atomic N adsorbed on Si0.5Ge0.5(100), with OH on each dimer's Si and H on its Ge, on alternate sides of the row, coverage 0.82 per nm² by RPBE-D3//r2SCAN+rVV10 (remark: not checked against measurements; the gap nearly closes, so it's sensitive to the cell and method; one random arrangement of the alloy; a bond of the surface opens) → Ead (negative values indicate attraction to the surface) -4.57 eV, adsorption energy referenced to half a gas-phase N₂ molecule 0.49 eV
ferroelectric LiNbO₃ (R3c), Tiᵢ defect by r²SCAN (remark: this charge state isn't settled) → Bader charge on Ti for defect charge state q = +2 1.98 e
otherwise H-covered Si(001)-2×1, with its top layer of Ge, band of the antisymmetric B-H stretch of BH2 bonded to two Ge (one mode per cell) at the reacting site after the step B2H6(g) → BH3* + BH3(g) (at the two atoms of one dimer (bare Ge and bare Ge)), 2.4 nm² cell by PBEsol (remark: not checked against measurements; the product may have lower forms; rough, from few k-points) → in-plane infrared intensity Ix + Iy per cell 32 km/mol
hydroxylated monoclinic ZrO₂ (1̄11) surface with a bridging OH density of 4.5 nm⁻², H2 adsorbed on a full inhibitor layer of acetylacetone (enol) (bound by Hacac + OH* → C5H7O2* + H2O; 3.0 per nm²), 1.33 nm² cell, gas at 10 Pa by transition-state theory on optB88-vdW//r2SCAN+rVV10 (remark: r2SCAN+rVV10 missed its lab check on layers' densities and losses) → log10 of the equilibrium fractional coverage by the intact molecule at 250 °C, ignoring reactions -8.6
InAl7N8 (Cm), Bi substituting for Al, ordered alloy structure, 2a position with 4 bonds to N averaging 1.91 Å in the host, μ − μ(element) = -0.17 eV for Bi and -3.06 eV for Al by r2SCAN with HSE06 band edges (remark: the defect may not keep this charge in a larger cell; not checked against measurements) → ΔEf(q = -2) with the Fermi energy at the VBM 13.31 eV
TiSi₂ (Fddd), O hopping between interstitial positions, with a the shortest axis and c the longest by PBEsol on rescaled r2SCAN geometries (remark: not checked against measurements; reaching this path from the most stable site may cost more) → diffusion barrier in the (010) plane without zero-point correction 0.50 eV, migration energy Em within the (010) plane including r2SCAN ZPE 0.48 eV
MoOCl₄* → MoCl₄* + O* on Mo(110) precovered with 5.3 NH/nm², 1.12 nm² cell by harmonic transition-state theory on optB88-vdW//rev-vdW-DF2 (remark: the same calculation in rev-vdW-DF2 missed its lab check on clean surfaces' barriers; the layer rearranges into a higher form than its reference, and a lower one may exist; may be too fast, as any rise to the separated fragments isn't counted) → log₁₀ of the reaction probability per gas-surface collision at 300 °C, without blocking by the layer 0.0
an O vacancy in amorphous Ga-Zn oxide (Ga:Zn = 1:5), 150-atom sample no. 6, Fermi level at the conduction band minimum, against ½O2 by HSE06 (remark: a learned potential made the glass; not checked against measurements; corrected for the glass's own relaxation) → E_f at the most stable site (q = +2) 2.61 eV
2H-MoSe₂ (P63/mmc) with a substitutional P_Se density of 6.7×10²⁰ cm⁻³ (2.08% of the Se sublattice), bulk layered crystal, periodic array of neutral dopants, at the undoped r2SCAN+rVV10 lattice, no spin-orbit coupling by TASK on r2SCAN+rVV10 geometries (remark: not checked against measurements) → energy of the conduction valley at 0.25 of the way from K to H relative to the band edge (undoped host) 0.032 eV, change on doping in the energy of the conduction valley at 0.25 of the way from K to H relative to the band edge -0.022 eV, depth of the valence valley at K below the valence band edge (undoped host) 0.330 eV, change on doping in the depth of the valence valley at K below the valence band edge 0.060 eV
the gas-phase protolysis TaCl5 + CH3OH → Ta(CH3O)Cl4 + HCl by transition-state theory with Eckart tunneling on ωB97M-V//ωB97X-D3(BJ) (remark: this method missed its lab check on rates; overstated, as the saddle lies below the reactants) → log₁₀ reaction probability per collision (100 °C, high-pressure limit) -3.2, log₁₀ reaction probability per collision (200 °C, high-pressure limit) -3.5, log₁₀ reaction probability per collision (300 °C, high-pressure limit) -3.7, log₁₀ reaction probability per collision (400 °C, high-pressure limit) -3.8
hydroxylated hexagonal La₂O₃(0001) at a coverage of 10.0 OH per nm², reaction O-H* + O-Hf(NEtMe)3* → (O)2Hf(NEtMe)2* + HNEtMe (later ligand exchange; following O-H* + Hf(NEtMe)4 → O-Hf(NEtMe)3* + HNEtMe; the grafted Hf is bonded to one O and one OH of the surface), 1.20 nm² cell by r2SCAN+rVV10 → zero-point correction to the activation barrier -0.11 eV, change in zero-point energy on reaction to the separated products 0.04 eV
polar orthorhombic (Pca21) Hf0.5Zr0.5O2 with Lu on 6.25% of the cation sites and compensating vacancies on 1.56% of the O sites, (001) film at +2% biaxial strain, one quasi-random Hf15Zr15Lu2O63 cell, single domain, axis 1 the long one and 3 along the polarization as counted from fluorite by r²SCAN (remark: not checked against measurements) → piezoelectric stress coefficient e33 -1.86 C/m², piezoelectric stress coefficient e31 -3.03 C/m², piezoelectric stress coefficient e32 -1.88 C/m², piezoelectric stress coefficient e15 -0.58 C/m², piezoelectric stress coefficient e24 0.43 C/m²
pseudomorphic Fe overlayer on clean TiN(100) by rev-vdW-DF2 (remark: the same calculation in r2SCAN+rVV10 missed its lab check on wetting) → energy change per atom on transferring metal from its unstrained bulk to monolayer 1 (negative when it wets) 1.34 eV, energy per atom to add ML 2, referenced to strain-free bulk metal -0.51 eV, energy per atom to add ML 3, referenced to strain-free bulk metal 0.20 eV, formation energy of the first monolayer per unit area, from the bulk metal and the bare substrate 2.41 J/m^2, binding energy per atom of the first monolayer relative to free atoms (positive = bound) 3.69 eV
amorphous indium gallium oxide (1:2 In:Ga) with one O replaced by N, at an O site originally bonded to Ga at 1.93 Å, Ga at 1.95 Å, Ga at 1.97 Å, In at 2.15 Å by HSE06 (remark: a learned potential made the glass; not checked against measurements, and a related check on crystals missed; one site in one model; may include the glass's own relaxation; includes a lasting rearrangement of the glass) → transition level ε(+/-) measured from the VBM 2.21 eV
a-InGaZnO (In:Ga:Zn = 2:1:1), In atom (bonded to 4 O and 2 H; to 6 O without the defect; 2.07 Å from the defect) at an O vacancy holding two H (charge 0; as two H on metals; the missing O was bonded to 2 In and 2 Zn; nearest metals Zn at 2.0 Å, In at 2.1 Å, In at 2.2 Å, Zn at 2.5 Å and Zn at 3.4 Å) by HSE06 on r2SCAN geometries (remark: such values missed their lab check, which had only other elements; a learned potential made the glass; the sign means little, as η is near 1) → nuclear quadrupole interaction constant C_Q(¹¹⁵In) 312 MHz
gas-phase reaction MoO2(NEt2)2 → MoO2(NEt2) + NEt2 by CCSD(T)//PBE0-D3(BJ) (remark: not checked against measurements) → bond dissociation enthalpy, ΔH_298 331.3 kJ mol⁻¹